r2SCAN run on monoclinic HfO2 in P21/c, Te on O's site, charge 0, on the O site with 3 Hf at 2.04 to 2.14 Å (remark: such values missed their lab check, which had only other elements; the frozen core may make Hf's shifts 10 to 20% too large) finished: initial-state Hf 4f binding-energy shift from the perfect crystal (one atom 2.6 Å from the defect's centre, the lower in value of 2 sorts there) = -0.18 eV, initial-state Hf 4f binding-energy shift from the perfect crystal (one atom 2.6 Å from the defect's centre, the higher in value of 2 sorts there) = -0.12 eV, initial-state Hf 4f binding-energy shift from the perfect crystal (one atom 2.8 Å from the defect's centre) = 0.15 eV, initial-state Hf 4f binding-energy shift from the perfect crystal (one atom 2.9 Å from the defect's centre) = 0.01 eV, initial-state Hf 4f binding-energy shift from the perfect crystal (one atom 3.2 Å from the defect's centre) = 0.09 eV, initial-state Hf 4f binding-energy shift from the perfect crystal (one atom 3.4 Å from the defect's centre) = 0.26 eV